First-principles data

r²SCAN gives LaNbSe4 in P-4m2 a calculated bandgap energy of 0.00 eV. SCAN predicts that SnZrTi2O8 in Pmm2 (at 9 GPa) has a calculated bandgap energy of 2.84 eV. GGA-PBEsol gives ordered Sn0.375Ge0.625 in P3m1 (under biaxial strain of -1% in the (0001) plane) a calculated bandgap energy of 0.00 eV. GGA-PBE gives ordered In0.75Al0.25As in R3m a calculated bandgap energy of 0.00 eV. r²SCAN gives B2NP in R3m (+1.6% biaxial strain in the (11-20) plane) a calculated bandgap energy of 0.16 eV. GFN1-xTB (tight binding) gives GeN4Si2 in I-42d a calculated bandgap energy of 3.53 eV. HSE predicts that ordered NbAs0.75P0.25 in P1 (P1-ordered, unlike-pair fraction 50%) has a calculated bandgap energy of 0.00 eV. LDA gives thallium monoselenide in Pm-3m a calculated bandgap energy of 0.00 eV. Experimentally, TlSe (tetragonal, I4/mcm) has a band gap of 0.75 eV. GW (G0W0@PBEsol) predicts that Mo2S2SeTe in P3m1 (+1% equibiaxial strain in (0001), other strain components zero) (remark: doubtful: the step to a band edge, which was taken from another method's bands, may not hold here) has a calculated bandgap energy of 0.65 eV. rVV10 predicts that WMoSTe3 in P3m1 (+2.4% uniaxial strain along [1-100]) (remark: doubtful: the gap is so narrow that the bands may be crossed or inverted) has a calculated bandgap energy of 0.02 eV. GGA-PBEsol gives ordered Si1.5Ge1.5N4 in Pm (-2.25% equibiaxial strain in (001), other strain components zero) a calculated bandgap energy of 3.65 eV. GGA-PBE predicts that Al2B3Sb5 in R3m (external pressure of 1.5 GPa) has a calculated bandgap energy of 0.00 eV.